## Ni$_{3}$Pd$_{3}$Fe$_{2}$Mn (space group R32)
r²SCAN+rVV10 results
remark: doubtful: it includes the strain energy of another functional's geometry
energy of mixing from FePdNi and MnPdNi in the P-6m2 structure: -8.411 meV/atom